Computed values

- Co5Ni2Cu (P3m1), on the lattice of Co5Ag2Cu: r2SCAN meta-GGA net magnetic moment μ 1.4 μB per atom
- Fe₂Co₂Pd₃ (I4mm, #107): DFT (PBE) net magnetic moment μ 1.5 μB per atom